DFT results

| compound | symmetry | system | method | remark | ¹³C isotropic hyperfine parameter a$_{iso}$ [MHz] | axial component b of the carbon-13 hyperfine tensor (A∥ = a + 2b) [MHz] | net unpaired spin inside the atomic Voronoi polyhedron [electrons] |
|---|---|---|---|---|---|---|---|
| 4H-SiC | - | pair made of a chlorine-for-carbon substitution and a phosphorus-for-silicon substitution, 4H polytype, charge +1, spin 1/2, on the hexagonal site of C and the hexagonal site of Si, about Cs symmetry, nucleus: C with 4 Si at 1.86 to 1.89 Å, 4.39 Å from the atom with the most spin, mean of 2 alike | DD-PBE0 on HSE06 geometries | - | 24.1 | 1.04 | 0.013 |
| C | Fd-3m | Pt on C's site, charge -2, spin 1, about C3v symmetry, nucleus: C with 4 C at 1.48 to 1.56 Å and 1 Pt at 2.52 Å, 2.52 Å from the atom with the most spin, mean of 3 alike | PBEsol on HSE06 geometries | the ground state is unsure | 5.97 | 0.50 | 0.020 |